DFT results

With LDA, we obtain for a dilute Ca dopant in Ti₃N (space group R3̄c, No. 167) a heat of solution of calcium on the titanium sublattice of 2.56 eV, a heat of solution of calcium on the titanium sublattice at the solubility limit of 2.56 eV and a Ca_Ti defect relaxation volume ΔV_rel of 7.3 Å^3.